Calculations on a Ga atom (bonded to 4 O; 3.07 Å from the defect) at an O vacancy holding two H (charge +2; as one H on metal and a hydroxyl; the missing O was bonded to 4 In; nearest metals In at 2.3 Å, In at 2.3 Å, In at 2.3 Å, In at 2.6 Å and Ga at 3.6 Å) in a-InGaZnO4 at a low density of 5.53 g/cm³ with LAK on r2SCAN geometries (remark: such values missed their lab check; a learned potential made the glass) yield a NQCC C_Q for Ga-71 of 16.1 MHz. Calculations on the gas-phase dissociation IrCp(PMe3) → Ir(PMe3) + Cp with ωB97M-V//ωB97X-D3(BJ) (remark: not checked against measurements) yield a D_0 of 3.22 eV. Calculations on phenylphosphonic acid adsorbed on amorphous Al2O3 with 7.2 OH per nm² (1.11 nm² cell, gas at 10 Pa) with transition-state theory on rev-vdW-DF2//r2SCAN+rVV10 (remark: not checked against measurements; includes a surface proton's move; one patch of a glass that a learned potential made; the slab has a lower form) yield a base-10 logarithm of the equilibrium fractional coverage of the intact adsorbate at 250 °C, without reactions of 0.0. Calculations on the reaction O-H* + GaMe3 → O-GaMe2* + CH4 (first ligand exchange) on hydroxylated rutile SnO2(110) with 4.7 on-top OH and 4.7 bridging OH per square nanometre (1.29 nm² cell) with transition-state theory on r2SCAN+rVV10 (remark: this method missed its lab check on barriers; a higher saddle may lie on the way; sensitive to the slab's thickness) yield a lg(r/s⁻¹) per free surface site, gas → TS, 1 Torr, 200 °C of 4.4, a lg(r/s⁻¹) per free surface site, gas → TS, 1 Torr, 300 °C of 3.6, a lg(r/s⁻¹) per free surface site, gas → TS, 1 Torr, 400 °C of 3.1, a log10(k/s⁻¹) from the adsorbed state at 100 °C of 7.7, a log10(k/s⁻¹) from the adsorbed state at 200 °C of 8.7 and a log10(k/s⁻¹) from the adsorbed state at 300 °C of 9.4. With rev-vdW-DF2, we obtain for substitutional Ir at a site 4.4 Å below the Mo(110) surface a vertical position of Ir above the clean surface's outermost atoms of -4.38 angstrom, an Ir displacement from the ideal lattice site of 0.01 angstrom, a d_min(Ir–Mo) of 2.76 angstrom, a q_Bader(Ir) of -1.21 e and a largest atomic displacement in the host lattice of 0.05 angstrom. Calculations on the gas-phase dissociation MeCp⁻ → C6H6 (SMILES CC1=CC=C[C]1) + H⁻ (parent molecule: methylcyclopentadienyl radical) with ωB97M-V//ωB97X-D3(BJ) (remark: not checked against measurements) yield an energy of dissociation at 0 K of 5.73 eV. With LDA on r2SCAN+rVV10 geometries, we obtain for a shorted capacitor of wurtzite Al0.67Sc0.33N (0001) between Si-ended NiSi2(111) electrodes (8 cation planes thick, ordered alloy with zigzag chains of the rarer cation, fluorite-type NiSi2 strained to fit the film, abrupt single-domain model) (remark: the same calculation in r2SCAN+rVV10 missed its lab check; includes any change in the interface's bonding) an n-type SBH difference between polarization states (away from minus toward the electrode) of -0.07 eV. Calculations on arsenopyrite-type CoSb2 (r2SCAN structure, axes b < a < c) with PBEsol + Boltzmann transport with a constant relaxation time (remark: the same calculation in r2SCAN missed its lab check on Hall coefficients for a constant mean free path; a component's sign depends on the scattering that is assumed) yield an orientationally averaged weak-field ordinary Hall coefficient at 295 K of 86.0 ×10⁻¹⁰ m³/C. With HSE06, we obtain for N on Al's site in wurtzite AlN in P63mc (net spin 1 μB at charge -3 and 0 μB at charge -4, in a metastable form at charge -3) (remark: an unsure charge correction; such energies were too low in their lab check) a vertical absorption energy for exciting an electron from the defect at charge -4 to the conduction band of 2.07 eV and an E_em^vert (h⁺ capture, initial q = -4) of 3.53 eV. With B2GP-PLYP-D3(BJ)//ωB97X-D3(BJ), we obtain for the gas-phase dissociation GaMe2(StBu) → GaMe(StBu) + CH3 (remark: not checked against measurements) a D_0 of 3.08 eV. With r²SCAN, we obtain for a gallium–arsenic divacancy in zinc-blende GaAs in F-43m (charge -2, atom: As with 3 Ga at 2.41 to 2.42 Å, 2.2 Å from the defect) a ground-state q_Bader(As) of -0.54 e and a Bader charge difference Δq of As (defective minus pristine crystal) of 0.13 e. Calculations on the reaction Hf(MeCp)2Me(OMe) → Hf(MeCp)2(OMe)* + Me* (Hf(MeCp)2Me(OMe) = methoxo(methyl)bis(methylcyclopentadienyl)hafnium) at a full inhibitor layer of ethanol (bound by EtOH → C2H5O* + ½ H2; 6.7 per nm²) on bare W(110) (1.48 nm² cell) with rev-vdW-DF2//r2SCAN+rVV10 (remark: not checked against measurements; an unconfirmed saddle; the inhibitors move aside, over an unknown barrier) yield an E_TS − E(separated reactants) of 2.28 eV, a reaction barrier from the adsorbed state of 2.92 eV and a ΔE_TS, inhibited minus uninhibited surface, each at its best site of 4.82 eV.